DFT results

HSE06-D3(BJ)//r²SCAN+rVV10 predicts that an inhibitor layer of (diethylamino)trimethylsilane (bound by SiMe3(NEt2) + H* → SiC3H9* + C4H11N) on model SiOCH: methylated a-SiO2, 2.8 Si-CH3 nm⁻², 1.4 OH nm⁻² (cell footprint 1.45 nm²) (remark: r2SCAN+rVV10 missed its lab check on layers' densities and losses; another form might fill its gaps; one patch of a glass that a learned potential made; the slab may have a lower form) has a saturation packing density, limited by available sites or by a loss of over 0.5 eV in energy gain relative to the first molecule of 0.7 molecules per nm².